Simulation summary

(11-28) twin boundary of TaN in its WC-type structure by RPBE (remark: not checked against measurements) => grain boundary energy per unit area 2.401 J/m²